Compound; Space group; System; Theory; Result; expt.
V11ReSi4; P-42m; -; r²SCAN; net spin moment 0.00 μ_B/atom; -
Cu3ZnPd2O6; Pmmm; temperature: 300; Boltzmann equation in PET-OMat, on a structure that the potential relaxed and DFT didn't; "mean phonon thermal conductivity κph at 300 K from the Peierls-Boltzmann equation with a learned interatomic potential 17.22 W/m-K; lattice contribution to the thermal conductivity at 300 K, maximum over all directions (Boltzmann transport, machine-learnt potential) 18.75 W/m-K; smallest principal value of the MLIP-based BTE lattice thermal conductivity tensor at 300 K 14.91 W/m-K; highest-to-lowest directional ratio of lattice thermal conductivity κl at 300 K obtained by solving the BTE with a machine learning potential (MLP) 1.26; average isotopically pure lattice thermal conductivity at 300 K (BTE, machine-learning potential) 17.72 W/m-K; mean relative phonon linewidth at 300 K (BTE, machine-learning potential) 1.59 %"; -
ZrI2; Pmn21; -; HSE; calculated smallest valence-to-conduction band separation at the same k-point 0.82 eV; band gap = 0.1 eV (β (WTe2 type), approximate, electrical)
NiO2; I4/m; -; r²SCAN+U; volume 10.3 Å³ per atom; -
Ti2V5C4N3; R-3m; spin-orbit: if heavy; r²SCAN; "electrical resistivity due to phonon scattering at 300 K in the direction of highest conductivity (r²SCAN plus any spin-orbit coupling correction) 64.73 micro-ohm cm; resistivity anisotropy ρ_max/ρ_min (r2SCAN, with any spin-orbit correction) 4.10; phonon-limited resistivity at 77 K from the Ziman formula (r2SCAN, including any spin-orbit correction) 5.44 micro-ohm cm; temperature coefficient of resistivity (TCR) due to electron-phonon scattering at 300 K 0.466 % per K; electron transport relaxation time τtr at 300 K (Drude model, r2SCAN, incl. any SOC correction) 13.2 fs; ħω_p (r2SCAN, incl. any SOC correction) 2.07 eV"; -
LuBi3O6; Pc; -; r²SCAN; "elastic shear modulus 44 GPa; Young's modulus (Y) 112 GPa"; -
CuAu4Sn; R3; start: r²SCAN; G0W0 from r²SCAN; "inelastic lifetime τ of 2 eV electrons in the G0W0 approximation 16.9 fs; mean free path for inelastic scattering of 2 eV electrons at the G0W0 level 15.4 nm; G0W0 quasiparticle lifetime of holes 2 eV below the Fermi level 22.7 fs; inelastic mean free path (IMFP) of 2 eV holes from G₀W₀ 4.3 nm; mean free path for inelastic scattering of 5 eV electrons at the G0W0 level 3.5 nm"; -
Y3SiSe2; I4/mmm; -; GGA-PBEsol; "density 5.34 g/cm³; energy above the convex hull of competing phases 32 meV/atom; DOS at EF 0.37 per eV per atom"; -
La2Ti4O11; P6_3/m; -; HSE06, on the structure from r²SCAN; optical dielectric constant ε∞ calculated with HSE06 5.54; -
Y3VO6; R-3; -; r²SCAN+U; E_f -3.60 eV atom⁻¹; -
Sc3SnN; Pm-3m; -; GGA-PBEsol; "density 5.20 g/cm³; energy above the convex hull of competing phases -44 meV/atom; DOS at EF 0.57 per eV per atom"; -
(102) LiBTe2 surface; I-42d; -; r²SCAN+rVV10; γ_surf 0.44 J m-2; -